F6HgPb2 [#190], compare: mixture by RPBE against the same mixture → ΔE_RPBE vs. competing-phase mixture 42 meV per atom